First-principles data

| Compound | Space group | System | Method | Calculated E_g^dir [eV] |
|---|---|---|---|---|
| InGa3Se2S2 | P3m1 | - | PBE+D4 | 0.932 |
| CsSrCl3 | Cm | -0.75% uniaxial strain along [100] | r2SCAN meta-GGA | 5.922 |
| Si2CO6 | C222 | - | AM05 | 6.237 |
| Li12Au4SO11 | Amm2 | - | PBE0@PBE | 3.734 |